Simulation summary

PBE gives MgGa2P2 (P63/mmc) an elastic constant C33 of 134.9 GPa, an elastic constant C44 of 33.10 GPa, a Poisson's ratio (Hill average) of 0.243, a longitudinal speed of sound in a polycrystal of 5.702 km/s, a transverse speed of sound in a polycrystal of 3.323 km/s and an elastic Debye temperature of 406.4 K. PBE gives Cd2ZnTe3 (I-4m2) an elastic constant C33 of 51.65 GPa, an elastic constant C44 of 21.10 GPa, a Poisson's ratio (Hill average) of 0.318, a longitudinal speed of sound in a polycrystal of 3.262 km/s, a transverse speed of sound in a polycrystal of 1.684 km/s and an elastic Debye temperature of 173.4 K. PBE+D3(BJ) predicts that 1T-hafnium(IV) selenide has an elastic constant C33 of 45.87 GPa, an elastic constant C44 of 14.29 GPa and a Poisson's ratio (Hill average) of 0.203. LDA predicts that rhombohedral GeBiSbS4 (R3m, no. 160) has an elastic constant C33 of 61.45 GPa and an elastic constant C44 of 41.28 GPa.